Au2O(TeO3)2 (Pba2) was studied in r²SCAN+rVV10, where its mean Bader basin volume (Au) equals 16.8 Å³, its mean Bader basin volume (Te) equals 17.8 Å³ and its mean Bader basin volume (O) equals 13.3 Å³.

Within r²SCAN, Y₂PdCu₃Al₄ (P4̄m2) is found to have a mean Bader basin volume (Y) of 16.0 Å³, a mean Bader basin volume (Pd) of 26.3 Å³, a mean Bader basin volume (Cu) of 23.9 Å³ and a mean Bader basin volume (Al) of 10.9 Å³.